[r2SCAN] LiCoPdF₆ (P4₂nm, #102): net spin moment = 0.00 μ_B/atom
[PBE] CaPt(CN)2 (Imma): crystallographic density D_x = 4.71 g/cm3, energy relative to competing phases = 206 meV per atom, atomization energy per atom = 6.00 eV/atom